Computed values

When the As$_{i}$ defect in ScAl$_7$N$_8$ in Cm (ordered phase of the alloy) is calculated with HSE06 (remark: the guest may have taken a host atom's site), the nearest-neighbour distance d$_{NN}$ of As (neighbour: Al), charge -3 is 2.26 Å.